Simulation summary

SevenNet-l3i5 (machine-learned potential) run on MgNiIn (space group Pnma, orthorhombic) (remark: without LO-TO splitting) finished: highest phonon wavenumber at q = 0 (without LO–TO splitting) = 261 cm^-1
BEEF-vdW run on In3AsSSe2 (100) surface (space group Pmn21, orthorhombic), 10.3 Å thick film finished: ionization potential = 5.6 eV
r2SCAN run on HfNi2B2 (space group I4/mmm, tetragonal) finished: formation energy = -0.7 eV atom⁻¹
HSE06 run on SnGe9Si6 (space group R3m, rhombohedral) finished: calculated max. energy gap near E_F = 0.793 eV, calculated E_gap (HOMO-LUMO) = 0.793 eV
AM05 run on Ba2In2O5 (space group C2/c, monoclinic), lead-for-indium substitution (Pb_In), 1/8 substitution (remark: doubtful: it includes the strain energy of another functional's geometry) finished: energy of substitution = 1.6 eV
LDA run on HfZr2Se2Te4 (space group P1, triclinic), iodine-for-tellurium substitution (I_Te) (site 1 of 4), 1/16 substitution (remark: doubtful: it includes the strain energy of another functional's geometry) finished: energy of substitution = -0.8 eV
r2SCAN+SOC run on B11 TiAg, sodium-for-titanium substitution (Na_Ti), 1/16 substitution finished: density of states N(E) averaged over approximately E_F ± 0.4 eV = 0.571 states/eV per atom
PBEsol+DMFT run on MoInO4 (space group P21/c, monoclinic) finished: maximum long-time d-shell magnetic moment in the paramagnetic phase = 0.582 μB, instantaneous d-shell moment (maximum over sites) = 1.647 μB, mass enhancement factor = 1.651